{"compound": "TiTa3N4", "space_group": "P-6m2, No. 187", "method": "DFT-LDA", "energy of formation [eV/atom]": -1.5}
{"compound": "silicon diselenide", "space_group": "I4/mcm, No. 140", "method": "PET-OMat-S (machine-learned potential)", "remark": "doubtful: it includes the strain energy of another functional's geometry", "energy of formation [eV/atom]": -0.4, "experiment": "SiSe2 (phase not stated): formation enthalpy = -177.6 kJ/mol (single crystal, 298.15 K, fluorine combustion calorimetry)"}
{"compound": "LaCuPb", "space_group": "P63mc, No. 186", "method": "DFT (PBEsol)", "energy of formation [eV/atom]": -0.4}
{"compound": "Ag2SrI4", "space_group": "C2/m, No. 12", "method": "HSE06 hybrid DFT", "remark": "doubtful: it includes the strain energy of another functional's geometry", "energy of formation [eV/atom]": -1.1}
{"compound": "BeZn5S3Te3", "space_group": "P3m1, No. 156", "method": "DFT (PBEsol)", "energy of formation [eV/atom]": -0.6}
{"compound": "ordered MgZn0.5Cd0.5PtO4", "space_group": "Imm2, No. 44", "method": "optB86b-vdW", "remark": "doubtful: it includes the strain energy of another functional's geometry", "energy of formation [eV/atom]": -1.6}
{"compound": "Rb4AuICl2", "space_group": "P2/m, No. 10", "method": "rev-vdW-DF2", "energy of formation [eV/atom]": -1.6}
{"compound": "ordered In0.25Al0.5Ga0.25P0.5Sb0.5", "space_group": "Pm, No. 6", "method": "PET-OMAD-S (machine-learned potential)", "energy of formation [eV/atom]": -0.2}
{"compound": "TiNb3Pd8", "space_group": "Immm, No. 71", "method": "r2SCAN meta-GGA", "energy of formation [eV/atom]": -0.5}
{"compound": "CaScSe2", "space_group": "P4/mmm", "method": "DFT (PBEsol)", "energy of formation [eV/atom]": -1.8}
{"compound": "VSn2S6", "space_group": "R-3, No. 148", "method": "HSE06+D3(BJ)", "energy of formation [eV/atom]": -0.6}
{"compound": "LaAuZnSb2", "space_group": "P3m1, No. 156", "method": "DFT (PBEsol)", "energy of formation [eV/atom]": -0.6}
{"compound": "hafnium monosilicide", "space_group": "Cmcm, No. 63", "method": "RPA@r2SCAN", "energy of formation [eV/atom]": -0.7, "experiment": "HfSi (Pnma): formation enthalpy = -34 kcal/mol (298 K, listed as formation energy)"}
{"compound": "GeSSe", "space_group": "P21/c", "method": "rVV10", "energy of formation [eV/atom]": -0.3}
{"compound": "Sc3SiO", "space_group": "P4/mbm, No. 127", "method": "DFT (PBEsol)", "energy of formation [eV/atom]": -1.6}
{"compound": "Ni6AgSb", "space_group": "P-6m2, No. 187", "method": "DFT (PBEsol)", "energy of formation [eV/atom]": 0.0}